Calculated properties

formula, space group, case, method, remark, result
HfZr2TiN2, No. 38, "(010) facet, 3.8 Å film", PBEsol, -, "near-Fermi-level density of states (DOS, window half-width ≈ 0.2 eV) 0.903 states/eV per atom"
CsCl-type LiPb, -, "(110) facet, 9.9 Å film", PBEsol, -, "near-Fermi-level density of states (DOS, window half-width ≈ 0.2 eV) 0.464 states/eV per atom"
B20 NiSi, No. 198, "(001) facet, 8.9 Å film", r2SCAN, -, "near-Fermi-level density of states (DOS, window half-width ≈ 0.2 eV) 0.287 states/eV per atom"
Sn, P63/mmc, -, r2SCAN, doubtful, "near-Fermi-level density of states (DOS, window half-width ≈ 0.2 eV) 0.023 states/eV per atom"
PbBi, -, "(001) film, about 13 Å thick, with Sn for the outermost Pb", PBE, doubtful, "near-Fermi-level density of states (DOS, window half-width ≈ 0.2 eV) 0.634 states/eV per atom"
Mn3Sn, No. 194, "(0001) facet, 6.4 Å film", PBEsol, -, "near-Fermi-level density of states (DOS, window half-width ≈ 0.2 eV) 1.312 states/eV per atom; spin polarization near the Fermi level -4.46 %; maximum atom-resolved spin moment 2.354 μB"
Al, -, "(311) slab, about 11 Å thick, with Ti for the outermost Al", PBEsol, doubtful, "near-Fermi-level density of states (DOS, window half-width ≈ 0.2 eV) 0.883 states/eV per atom"
CoNi2Si6, I4/mmm, "(100) surface, 5.7 Å film", PBE, -, "near-Fermi-level density of states (DOS, window half-width ≈ 0.2 eV) 0.542 states/eV per atom"
rock-salt ZrN, No. 225, "(001) facet, 9.2 Å film", PBE, -, "near-Fermi-level density of states (DOS, window half-width ≈ 0.2 eV) 0.450 states/eV per atom"
CuSn4, No. 68, -, PBE+D3(BJ), -, "near-Fermi-level density of states (DOS, window half-width ≈ 0.2 eV) 0.466 states/eV per atom"
ordered Ta0.5Nb0.5C, No. 123, "(110) facet, 8.9 Å film", r2SCAN, doubtful, "near-Fermi-level density of states (DOS, window half-width ≈ 0.2 eV) 0.393 states/eV per atom"
ordered W0.5Mo0.5, -, "(001) slab, about 10 Å thick ({211} on the underlying cubic axes), with Ge for the outermost W", r2SCAN, -, "near-Fermi-level density of states (DOS, window half-width ≈ 0.2 eV) 0.479 states/eV per atom"